Crystal; Symmetry; Case; Functional; Remark; Result
CaAs2; #11; (101) face; RPBE; -; "ΔE_H (RPBE) 0.15 eV; E_ads of OH (RPBE) -1.31 eV; DFT-RPBE adsorption energy of atomic hydrogen minus that of OH 1.46 eV"
AgAl3V2O10; R-3m; -; r2SCAN+rVV10; -; average volume per atom 11.3 Å3/atom
La2Si; #140; (312) face; r2SCAN; -; surface formation energy 0.79 J/m2
IrPd2Al2Bi; #129; compare: mixture; PBEsol; -; "volume V from the PBE functional revised for solids (PBEsol) 16.89 Å3/atom; E_form at the PBEsol level -0.699 eV per atom"
half-Heusler TiRuSb; -; -; r2SCAN; -; average volume per atom 19.2 Å3/atom
NiIrGe2; #12; -; r2SCAN; -; average volume per atom 14.7 Å3/atom
Ca4CdO5; #87; Y on the Ca site; r2SCAN+rVV10, against HSE06's band edges; -; "E_C − E_D 0.16 eV; deepest defect level measured from the nearest band edge 0.16 eV"
Th2MoN3; #71; -; r2SCAN; -; "density ρ 10.96 g/cm3; decomposition energy (negative if stable) 81 meV/atom; atomization energy per atom 6.74 eV per atom; density of states at the Fermi level 0.35 per eV per atom"
cerium monosilicide; #63; (010) face; r2SCAN; on (010), next to Ce and Si; "DFT-r2SCAN reaction barrier for H2 dissociation starting from the free molecule and clean surface 0.1 eV; H2 dissociation barrier relative to the adsorbed molecule at the r2SCAN level 0.28 eV; transition-state energy E_TS for dissociative adsorption of H2 (r²SCAN) 0.10 eV"
Pd7Sc2Nb12Mo8Se8S32; #160; (0001) face; BEEF-vdW, on RPBE's structures; -; O adsorption energy (BEEF-vdW) 1.76 eV
SrPbGaTaO6; #146; -; r2SCAN; -; computed band gap 3.96 eV
Ni2Cu4Ag4Al5; #139; -; r2SCAN; -; computed band gap 0.00 eV